Calculated properties

r²SCAN+U+rVV10 predicts that orthorhombic copper germanate has a D_calc of 5.26 g/cm3 and an E_hull (compound itself excluded from the hull) of 43 meV atom⁻¹. In the lab, CuGeO3 (Pmma) shows a density of 5.11 g/cm³.
r2SCAN meta-GGA gives Li3SbO4 [P2/c] a D_calc of 4.55 g/cm3, an E_hull (compound itself excluded from the hull) of -44 meV atom⁻¹ and an E_coh of 4.33 eV atom⁻¹.
r2SCAN meta-GGA gives CuP2 [P21/c] a D_calc of 4.35 g/cm3, an E_hull (compound itself excluded from the hull) of -23 meV atom⁻¹ and an E_coh of 3.72 eV atom⁻¹. Experimentally, it has a density of 4.2 g/cm³.
r2SCAN meta-GGA gives AgCuIn2Sn2S8 [Imm2] a D_calc of 4.88 g/cm3, an E_hull (compound itself excluded from the hull) of 9 meV atom⁻¹ and an E_coh of 3.55 eV atom⁻¹.
r2SCAN meta-GGA predicts that manganese cobalt silicide (MnCo3Si4) [R3] has a D_calc of 6.62 g/cm3, an E_hull (compound itself excluded from the hull) of 33 meV atom⁻¹, an E_coh of 4.91 eV atom⁻¹ and a DOS(EF) of 0.07 per eV per atom.
DFT (PBEsol) predicts that intermetallic Sc5Ru3 [P63/mcm] has a D_calc of 6.00 g/cm3, an E_hull (compound itself excluded from the hull) of 72 meV atom⁻¹ and a DOS(EF) of 0.72 per eV per atom.
r²SCAN+rVV10 gives cesium palladium arsenide (Cs2PdAs2) [Cmcm] a D_calc of 5.22 g/cm3, an E_hull (compound itself excluded from the hull) of -74 meV atom⁻¹ and an E_coh of 3.08 eV atom⁻¹.
r2SCAN meta-GGA predicts that bilayer manganite Sr2NdMn2O7 has a D_calc of 6.10 g/cm3, an E_hull (compound itself excluded from the hull) of -1 meV atom⁻¹ and a DOS(EF) of 0.08 per eV per atom.
r2SCAN meta-GGA gives terbium thorium silicide (TbTh2Si2) [P4/mbm] a D_calc of 8.93 g/cm3, an E_hull (compound itself excluded from the hull) of -1 meV atom⁻¹ and a DOS(EF) of 0.69 per eV per atom.
r2SCAN meta-GGA predicts that FeC2O4·2H2O [C2/c] has a D_calc of 2.37 g/cm3, an E_hull (compound itself excluded from the hull) of 47 meV atom⁻¹ and an E_coh of 4.71 eV atom⁻¹.
r2SCAN meta-GGA predicts that LiSrGe2 [Pnma] has a D_calc of 4.30 g/cm3, an E_hull (compound itself excluded from the hull) of -47 meV atom⁻¹, an E_coh of 3.39 eV atom⁻¹ and a DOS(EF) of 0.25 per eV per atom.
r2SCAN meta-GGA gives intermetallic Fe3Ir13 [Amm2] a D_calc of 19.90 g/cm3, an E_hull (compound itself excluded from the hull) of 29 meV atom⁻¹, an E_coh of 6.73 eV atom⁻¹ and a DOS(EF) of 0.80 per eV per atom.
r2SCAN meta-GGA gives intermetallic MnCo [P4/mmm] a D_calc of 7.99 g/cm3, an E_hull (compound itself excluded from the hull) of 122 meV atom⁻¹, an E_coh of 4.04 eV atom⁻¹ and a DOS(EF) of 0.49 per eV per atom.
r2SCAN meta-GGA gives W6Fe7 μ phase a D_calc of 14.42 g/cm3, an E_hull (compound itself excluded from the hull) of 129 meV atom⁻¹, an E_coh of 6.06 eV atom⁻¹ and a DOS(EF) of 0.90 per eV per atom.
r²SCAN+rVV10 gives Ba4Si3Br2 [P21/m] a D_calc of 4.33 g/cm3, an E_hull (compound itself excluded from the hull) of 91 meV atom⁻¹, an E_coh of 4.08 eV atom⁻¹ and a DOS(EF) of 0.18 per eV per atom.
r2SCAN meta-GGA predicts that LiSb3O4Cl2 [Amm2] has a D_calc of 5.09 g/cm3, an E_hull (compound itself excluded from the hull) of 26 meV atom⁻¹ and an E_coh of 3.81 eV atom⁻¹.